Simulation summary

Compound; Space group; Case; Functional; Result
cubic La2O3; Ia-3; Nb on La's site, on the 24d site with 6 O neighbours at a mean 2.45 Å; DD-RSH-CAM; "shortest Nb–O bond length, q = -1 1.96 Å; off-centre displacement of the Nb atom at charge -1 0.81 Å; shortest Nb–O bond length, q = -2 1.96 Å; off-centre displacement of the Nb atom at charge -2 0.81 Å"
wurtzite BeO; P63mc; Nb on Be's site; DFT-HSE06; "shortest Nb–O bond length, q = +3 1.83 Å; off-centre displacement of the Nb atom at charge +3 0.21 Å; shortest Nb–O bond length, q = +2 1.84 Å; off-centre displacement of the Nb atom at charge +2 0.26 Å; shortest Nb–O bond length, q = +1 1.95 Å; off-centre displacement of the Nb atom at charge +1 0.24 Å"